Calculations on the Hf(Ta) defect in InTaO₄ (indium orthotantalate) in No. 12 (substitution level 1/6) with OFR2 yield a cell spin magnetic moment of 1 μ_B and a maximum site-projected spin moment of 0.627 μ_B.